DFT results

| formula | symmetry | functional | energy of mixing from BiTeI and SbTeI in the P3m1 structure [meV/atom] |
|---|---|---|---|
| BiSbTe2I2 | Pm | r2SCAN+D4 | -0.715 |